| Crystal | Space group | Functional | Remark | Bulk modulus [GPa] | experiment |
|---|---|---|---|---|---|
| CoMnVS4 | Imma | MACE-MPA-0 (machine-learned potential) | - | 72 | - |
| ordered Si0.75Ge0.25 | P-4m2 | r2SCAN | - | 92 | - |
| blue gold (AuIn2) | - | r²SCAN+D3(BJ) | - | 75 | - |
| Mo | Im-3m | PBEsol | - | 282 | bulk modulus = 262 GPa (bcc, 298 K, from elastic constants) |
| CGeSi14 | P-42m | PET-MAD-S 1.6 (machine-learned potential) | - | 96 | - |
| Janus SnSSe | P3m1 | PET-OMAD-S+D3(BJ) (machine-learned potential) | - | 43 | - |
| FeCo2Pd | Pmmm | PET-OMat-S (machine-learned potential) | - | 147 | - |
| LiPdIn2 | Fm-3m | PET-OMat-S (machine-learned potential) | - | 67 | - |
| Zn2InAl3O8 | Cm | MACE-MPA-0 (machine-learned potential) | - | 114 | - |
| Ta5NbC3 | Cm | PET-MAD-S 1.6 (machine-learned potential) | - | 246 | - |
| NbBi | I41md | PET-MAD-S 1.6 (machine-learned potential) | - | 121 | - |
| Cd3Be3SSe5 | P3m1 | SevenNet-l3i5+D3(BJ) (machine-learned potential) | - | 58 | - |
| CuZnO2 | P-4m2 | PBE | - | 131 | - |
| YGaN2 | P4/mmm | SevenNet-0 (machine-learned potential) | - | 197 | - |
| CuMnSe2 | P3m1 | PET-OMat-S (machine-learned potential) | - | 59 | - |
| TiCoAl2 | Fm-3m | PET-OMat-S (machine-learned potential) | doubtful: the cell is unstable against strain in DFT | 125 | - |